RPBE predicts that rock-salt tantalum nitride (remark: not checked against measurements; the lattice has imaginary phonons at 295 K in one or more functionals) has a Fermi surface area (both spin channels included) of 64.7 Å⁻², a ⟨vF⟩ of 10.8 ×10⁵ m/s and a density of states at the Fermi level of 0.414 states/(eV atom).
r2SCAN ΔSCF gives an O atom (neighbours Ga at 1.85 Å (which has 4 O), Zn at 1.98 Å (4 O), Zn at 2.00 Å (4 O), Zn at 2.31 Å (4 O); 3.37 Å from the defect) at an O vacancy holding one H (charge +1; as H on metal; the missing O was bonded to 2 Ga and 1 Zn; nearest metals Ga at 1.8 Å, Zn at 1.9 Å, Zn at 2.5 Å, Ga at 3.2 Å and Zn at 3.6 Å) in amorphous Ga-Zn oxide (Ga:Zn = 1:2) (remark: not checked against measurements; a learned potential made the glass; includes a lasting rearrangement of the glass; without the cell's charged background, about 0.2 eV higher per unit of positive charge) an O 1s core-level binding energy shift relative to the O average in the defect-free film of 0.52 eV.
DFT (r2SCAN) predicts that an H atom (of a hydroxyl; nearest O at 1.000 and 1.75 Å; its O has Ga at 2.01 Å (which has 5 O), Zn at 2.05 Å (5 O), Ga at 2.14 Å (5 O)) at interstitial H (charge -1; as a hydroxyl; nearest metals Zn at 2.5 Å, Ga at 2.5 Å, Ga at 2.6 Å, Ga at 2.8 Å and Ga at 3.2 Å) in amorphous indium gallium zinc oxide with an atomic ratio of In:Ga:Zn = 2:3:1 (remark: such values missed their lab check, which had only other elements; a learned potential made the glass; metals trap two of the electrons, and in HSE06 such forms are almost never as stable as charge +1) has a ²H quadrupolar coupling constant (C_Q) of 0.194 MHz and an electric field gradient asymmetry parameter of 0.02.
LAK + Landauer transport predicts that Cu at the symmetric tilt GB in hcp Ru with boundary plane (10-11) and tilt axis [1-210] (Ru-site substitution, solute areal density 2.53 nm⁻²) (remark: the same calculation in r2SCAN missed its lab check on pure metals' clean boundaries; may not be converged) has a solute-induced increase in specific grain boundary resistance of 0.193 fΩ m², a specific resistance (resistance × area) of 0.481 fΩ m², a mean reflection coefficient for electrons of 43.9 % and a ballistic Landauer conductance per unit area of 0.9136 ×10¹⁵ S/m².
r2SCAN with a full core hole gives the mean spectrum of 8 random O atoms in amorphous indium gallium zinc oxide with an atomic ratio of In:Ga:Zn = 1:1:4 (pristine structure from quench run 1, 1 eV line broadening, absolute energy scale set by the measured peak of ZnO) (remark: such values missed their lab check; a learned potential made the glass) an O K-edge absorption onset at a cross section of 0.25 Mb of 531.88 eV, a normalized first moment of the O K-edge XAS spectrum over 528–548 eV of 538.61 eV and an O K-edge absorption peak energy (single peak) of 535.6 eV.
rev-vdW-DF2//r2SCAN+rVV10 predicts that the etch step *NbCl2 + *Cl → NbCl3(g) (the Nb is an adatom, and takes Cl from the terrace) on Nb(110) with 0.8 Cl per nm² on its terrace (1.23 nm² cell) (remark: not checked against measurements; a higher saddle may lie on the way; the open-shell product is less sure; the saddle may be that of another motion) has an overall activation barrier including product desorption (maximum energy increase from any state to a subsequent one) of 5.69 eV.
scalar-relativistic r2SCAN predicts that a two-atom system of uncharged Ni and Cu in free space (different orbitals for different spins, lowest state found) has a net unpaired electron count at an internuclear distance of 1.3 Å of 1, a net unpaired electron count at an internuclear distance of 1.4 Å of 1, a net unpaired electron count at an internuclear distance of 1.5 Å of 1, a net unpaired electron count at an internuclear distance of 1.6 Å of 1, a net unpaired electron count at an internuclear distance of 1.8 Å of 1 and a net unpaired electron count at an internuclear distance of 2 Å of 1.
DFT-LDA gives m-phase HfO2 (space group P21/c) with 12.5% Ce on the cation sublattice in a clustered, adjacent-site configuration (Hf28Ce4O64 supercell, zero stress) a one third of the trace of the static dielectric tensor at fixed strain of 19.3, a smallest principal static relative permittivity, strain-clamped of 16.2, a middle eigenvalue of the static dielectric tensor at fixed strain of 19.8 and a highest principal static k value at fixed strain of 22.0.
HSE06 on r2SCAN geometries gives an H atom (of a hydroxyl; nearest O at 1.023 and 1.51 Å; its O has Zn at 1.94 Å (which has 4 O), In at 2.13 Å (4 O)) at interstitial H (charge -1; as a hydroxyl; nearest metals Zn at 2.5 Å, Ga at 2.6 Å, Zn at 2.6 Å, Zn at 2.6 Å and In at 2.7 Å) in amorphous In-Ga-Zn oxide (In:Ga:Zn = 3:1:2) (remark: such values missed their lab check, which had only other elements; a learned potential made the glass; it may ionize in a larger cell; metals trap two of the electrons, and in HSE06 such forms are almost never as stable as charge +1; includes a lasting rearrangement of the glass) a ²H quadrupolar coupling constant (C_Q) of 0.143 MHz and an electric field gradient asymmetry parameter of 0.13.
DFT (r2SCAN) predicts that a Zn atom (bonded to 4 O; 3.58 Å from the defect) at interstitial H (charge -1; as a hydroxyl; nearest metals Ga at 2.2 Å, Zn at 2.4 Å, Ga at 2.4 Å, In at 2.9 Å and Ga at 3.0 Å) in amorphous InGaZnO4 (remark: not checked against measurements; a learned potential made the glass; metals trap two of the electrons, and in HSE06 such forms are almost never as stable as charge +1; includes a lasting rearrangement of the glass; without the cell's charged background, about 0.2 eV higher per unit of positive charge; with the core hole its sign may differ) has a Zn 1s binding energy shift in the initial-state approximation, relative to the Zn mean in the pristine film of -0.24 eV and a ΔEB(Zn 1s, initial state) with respect to the same site in the defect-free cell of -0.49 eV.
ωB97M-V/SMD//B3LYP-D4 with no outer waters gives the displacement of 2 H2O from [Sn(H2O)5]²⁺(aq) by HPO4²⁻(aq) to form [Sn(HPO4)(H2O)3](aq) (ligand, in any protonation state: phosphate) (remark: this method missed its lab check; the method's mean absolute error on like measurements is 8.1 log units) a lg K for complex formation at 25 °C of 20.6 and a standard Gibbs free energy change for the reaction at 25 °C of -117.8 kJ mol⁻¹.
r2SCAN on r2SCAN+rVV10 geometries gives a surface W atom (bonded to H and 10 W, and to S of the adsorbate; level with the adsorbate-free surface's top heavy atom) beside reacted BuSH (split into C4H9S (on W) and H (on W)) on bare W(110) surface (adsorbate coverage of 0.88 per nm²) (remark: other products may be lower) a ground-state partial charge on W from Bader analysis of 0.30 e and a Bader charge on W in the core-hole state, including the charge of the hole of -0.28 e.